rev-vdW-DF2 run on trigonal AlBN2 in P-3m1 finished: heat of formation = -0.53 eV per atom
GGA-PBEsol run on BiCl3 (bismuth(III) chloride), freestanding sheet, under an in-plane biaxial strain of -2.4% finished: computed smallest valence-to-conduction band gap at the same k-point = 3.513 eV
PET-OMat-S (machine-learned potential) run on tetragonal Ta2MoC3 in I4/mmm, -3% [100] uniaxial strain, lateral dimensions fixed finished: total energy per atom referenced to zero strain = 18.96 meV atom⁻¹, axial stress under uniaxial loading (tensile positive) = -19.20 GPa
r2SCAN meta-GGA run on ZrTa2NbN4 in Cmmm finished: average DOS within approximately ±0.2 eV of the Fermi level = 0.371 states/eV per atom